With r2SCAN+U, we obtain for VO2 [Pmn2_1, orthorhombic] a density of 4.65 g/cm³ and an energy above competing phases of 8 meV/atom. Measurements on VO2 (monoclinic, P21/c) find a density of 4.65 g/cm³ (X-ray density).
Calculations on BaMg2Te3 [Pmn21] with r2SCAN yield a density of 4.22 g/cm³, an energy above competing phases of 25 meV/atom and a cohesive energy of 3.43 eV/atom.
Calculations on SrGa2GeN4 [Cc, monoclinic] with r2SCAN yield a density of 5.69 g/cm³ and an energy above competing phases of 54 meV/atom.
With r2SCAN, we obtain for Ni2RhPd2 [R-3m, rhombohedral] a density of 10.82 g/cm³, an energy above competing phases of 35 meV/atom, a cohesive energy of 4.57 eV/atom and a states at Fermi level of 0.59 per eV per atom.
Calculations on Cu3MnRh4O9 [P-6m2, hexagonal] with r2SCAN+U yield a density of 6.80 g/cm³ and an energy above competing phases of 27 meV/atom.
With r2SCAN, we obtain for WMo2N3 [P6_3mc, hexagonal] a density of 11.47 g/cm³, an energy above competing phases of 96 meV/atom, a cohesive energy of 6.04 eV/atom and a states at Fermi level of 0.34 per eV per atom.
With r2SCAN+U, we obtain for BaFeInO4 [P21] a density of 6.59 g/cm³.
With r2SCAN, we obtain for ZrTa2Ge3 [P1, triclinic] a density of 10.60 g/cm³, an energy above competing phases of 91 meV/atom, a cohesive energy of 6.01 eV/atom and a states at Fermi level of 0.19 per eV per atom.
With r2SCAN, we obtain for In3C2F [Pnma, orthorhombic] a density of 4.82 g/cm³, an energy above competing phases of 593 meV/atom, a cohesive energy of 3.92 eV/atom and a states at Fermi level of 0.05 per eV per atom.
Calculations on FeIn2SiSe6 [C2/c] with r2SCAN+rVV10 yield a density of 4.83 g/cm³, an energy above competing phases of 28 meV/atom and a cohesive energy of 3.67 eV/atom.
With r2SCAN, we obtain for K4(CN)2S [Pbam] a density of 1.63 g/cm³, an energy above competing phases of 117 meV/atom and a cohesive energy of 4.10 eV/atom.
With r2SCAN+rVV10, we obtain for Th3IrO4H4 [P4/mmm] a density of 11.01 g/cm³, an energy above competing phases of 107 meV/atom, a cohesive energy of 6.24 eV/atom and a states at Fermi level of 0.15 per eV per atom.
With r2SCAN+rVV10, we obtain for Sc7As3S6 [P-31m, trigonal] a density of 3.64 g/cm³, a cohesive energy of 5.54 eV/atom and a states at Fermi level of 0.021 per eV per atom.
With r2SCAN+rVV10, we obtain for HgGe2Bi2 [I4_1/amd, tetragonal] a density of 7.89 g/cm³, an energy above competing phases of 234 meV/atom, a cohesive energy of 2.56 eV/atom and a states at Fermi level of 0.23 per eV per atom.
With r2SCAN+rVV10, we obtain for alpha-RhBi4 a density of 11.05 g/cm³, an energy above competing phases of 5 meV/atom, a cohesive energy of 3.34 eV/atom and a states at Fermi level of 0.27 per eV per atom. In the lab, it shows a density of 11.24 g/cm³ (α, pycnometric).
Calculations on Mg2Ni5Mn4Al2Ge5O24 [P1, triclinic] with r2SCAN yield a density of 5.21 g/cm³ and a cohesive energy of 5.21 eV/atom.